We ran SOGGA on the (100) surface of Au2Al in Pnma (10.2 Å film) (remark: doubtful) and found that its DOS near EF (about ±0.2 eV) is 0.342 states/eV per atom.

When the (100) surface plane of BaO6Ru2 in Pbam (12.0 Å slab) is calculated with r²SCAN+D3(BJ)-ATM, the DOS near EF (about ±0.2 eV) is 0.552 states/eV per atom.

When the (110) surface of Fe3Al5 in P4/mmm (8.3 Å film) is calculated with r2SCAN (remark: doubtful), the DOS near EF (about ±0.2 eV) is 0.289 states/eV per atom, the spin polarization P close to the Fermi level is -31.49 % and the largest single-site spin moment (m_max) is 2.548 μ_B.

We ran r2SCAN on ErGa4V2 in I4/mmm and found that its DOS near EF (about ±0.2 eV) is 0.794 states/eV per atom, its spin polarization P close to the Fermi level is -43.30 % and its largest single-site spin moment (m_max) is 2.882 μ_B.

We ran WC on the (10-11) surface plane of Ir in R-3m (11.7 Å slab) and found that its DOS near EF (about ±0.2 eV) is 1.266 states/eV per atom.

We ran r2SCAN on the (110) surface of V3S4 in C2/m (6.1 Å film) (remark: not the ground state; doubtful) and found that its DOS near EF (about ±0.2 eV) is 0.337 states/eV per atom, its spin polarization P close to the Fermi level is 86.57 % and its largest single-site spin moment (m_max) is 1.960 μ_B.

We ran PBEsol on the (100) surface plane of AuSn in Pnma (8.7 Å slab) and found that its DOS near EF (about ±0.2 eV) is 0.440 states/eV per atom.

When the (10-11) surface plane of Ir4Ru in R-3m (7.0 Å slab) is calculated with LDA, the DOS near EF (about ±0.2 eV) is 1.159 states/eV per atom.

We ran HSE12 on the (101) surface of Hf3RhCu2 in P4/mmm (9.2 Å film) and found that its DOS near EF (about ±0.2 eV) is 0.468 states/eV per atom.

We ran PBEsol on the (110) surface plane of Mo4V5 in I4/mmm (19.3 Å slab) and found that its DOS near EF (about ±0.2 eV) is 0.921 states/eV per atom.

When S2V3 in I4/mmm is calculated with r²SCAN+D3(BJ), the DOS near EF (about ±0.2 eV) is 0.662 states/eV per atom.

When the (11-20) surface plane of AlAs2Ga in P-3m1 (7.5 Å slab) is calculated with r²SCAN+rVV10+SOC, the DOS near EF (about ±0.2 eV) is 0.359 states/eV per atom.

When Ag2SrZn in R3m is calculated with LDA, the DOS near EF (about ±0.2 eV) is 0.404 states/eV per atom, the mean Fermi speed is 7.920 10⁵ m/s, the Hill-averaged shear modulus GH is 21.10 GPa, the aggregate Young's modulus Y (VRH) is 56.16 GPa, the elastic stiffness c11 is 113.1 GPa and the elastic stiffness c12 is 57.79 GPa.

When Nb8Rh in I4/mmm is calculated with LDA, the DOS near EF (about ±0.2 eV) is 0.861 states/eV per atom.

We ran PBEsol on a thin film exposing the (10-10) face of AlCu5 (t_film ≈ 8 Å, surface ∥ parent {11-20}_hex, Ag replacing the outermost Cu) and found that its DOS near EF (about ±0.2 eV) is 0.329 states/eV per atom.

When the (110) surface plane of CaPt2Y in Fm-3m (9.7 Å slab) is calculated with optB88-vdW (remark: doubtful), the DOS near EF (about ±0.2 eV) is 0.460 states/eV per atom.